{"compound": "rock-salt HfN", "space_group": "Fm-3m", "system": "(001) surface, 11.3 Å film", "method": "RPBE", "E_vac − E_F [eV]": 2.1, "experiment": "HfN (Fm-3m): work function 3.7 eV"}